First-principles data

Task: estimate the harmonic transition-state theory on r2SCAN+rVV10//rev-vdW-DF2 result for the reaction CHOH* → HCO* + H* on Ir(100) (remark: the same calculation in rev-vdW-DF2 missed its lab check on barriers).
Answer: base-10 logarithm of the forward reaction rate constant in s⁻¹ at 200 °C 9.3, base-10 logarithm of the forward reaction rate constant in s⁻¹ at 300 °C 10.0, base-10 logarithm of the forward reaction rate constant in s⁻¹ at 400 °C 10.5 and common logarithm of the rate constant of the back reaction in s⁻¹ per site, at 300 °C and unit coverages 3.4

Q: What does harmonic transition-state theory on RPBE//rev-vdW-DF2 give for the reaction chd* → cyclo[CH2CHCHCHCHCH]* + H* on Rh(111) precovered with 3.0 CH2CHCH2 per nm² (1.01 nm² cell, chd: 1,3-cyclohexadiene) (remark: the layer rearranges into a higher form than its reference, and a lower one may exist; the barrier may be too high, as the path starts above the reactants' lowest state; may be too fast, as any rise to the separated fragments isn't counted; the reactant is unbound in this method, so this means little)?
A: The base-10 logarithm of the forward reaction rate constant in s⁻¹ at 200 °C is 8.6, the base-10 logarithm of the forward reaction rate constant in s⁻¹ at 300 °C is 9.5 and the base-10 logarithm of the forward reaction rate constant in s⁻¹ at 400 °C is 10.0.

Q: What does harmonic transition-state theory on r2SCAN+rVV10//rev-vdW-DF2 give for N(CH3)2* → CH3NCH2* + H* on Co/Si-terminated CoSi2(110) (remark: the same calculation in rev-vdW-DF2 missed its lab check on barriers)?
A: The base-10 logarithm of the forward reaction rate constant in s⁻¹ at 200 °C is 1.8, the base-10 logarithm of the forward reaction rate constant in s⁻¹ at 300 °C is 3.7, the base-10 logarithm of the forward reaction rate constant in s⁻¹ at 400 °C is 5.0 and the common logarithm of the rate constant of the back reaction in s⁻¹ per site, at 300 °C and unit coverages is 4.5.

Q: What does harmonic transition-state theory on optB88-vdW//rev-vdW-DF2 give for Mo(c-C(CHCH3)CHCHCHCH)* → Mo* + c-C(CHCH3)CHCHCHCH* on Mo(110) (remark: the same calculation in rev-vdW-DF2 missed its lab check on barriers; an adsorbate's ring lies on the surface, and has nearly left its metal)?
A: The base-10 logarithm of the forward reaction rate constant in s⁻¹ at 200 °C is 11.7, the base-10 logarithm of the forward reaction rate constant in s⁻¹ at 300 °C is 12.0 and the base-10 logarithm of the forward reaction rate constant in s⁻¹ at 400 °C is 12.2.